Simulation summary

- cubic NaAc2FeSe6 (space group Fm-3m): PBEsol lowest optical phonon at the zone centre (negative if imaginary) -70.41 cm⁻¹
- orthorhombic C5H12Cl2N2Pd (space group P212121), at a pressure of 1.5 GPa: HSE06 computed smallest direct gap 3.818 eV
- tetragonal Pt4Mn3Fe (space group I4/mmm), keeping the Ni4Mn3Fe lattice: r2SCAN (remark: doubtful: it relaxed to a cell whose proportions differ from the given one's by over 8%) density of states within about 0.2 eV of the Fermi level 0.503 states/eV per atom, spin polarisation near the Fermi level -56.98 %, shear modulus (Hill average) 88.04 GPa, Young's modulus (Hill average) 246.6 GPa, elastic constant C11 502.7 GPa, elastic constant C12 314.8 GPa
- AuAg (space group R-3m): HSE06 computed band gap 0.00 eV